DFT results

* 1T-PtS2, electrons as charge carriers: HSE06 + spin-orbit coupling Seebeck coefficient S at T = 300 K and doping concentration 1e+18 cm⁻³ -538 μV/K, Seebeck coefficient S at T = 300 K and doping concentration 1e+19 cm⁻³ -342 μV/K, Seebeck coefficient S at T = 300 K and doping concentration 1e+20 cm⁻³ -171 μV/K, Seebeck coefficient S at T = 300 K and doping concentration 1e+21 cm⁻³ -96 μV/K
* Ba4Hf3O10 (I4/mmm), electrons: HSE06 + spin-orbit coupling Seebeck coefficient S at T = 300 K and doping concentration 1e+18 cm⁻³ -483 μV/K, Seebeck coefficient S at T = 300 K and doping concentration 1e+19 cm⁻³ -292 μV/K, Seebeck coefficient S at T = 300 K and doping concentration 1e+20 cm⁻³ -152 μV/K, Seebeck coefficient S at T = 300 K and doping concentration 1e+21 cm⁻³ -45 μV/K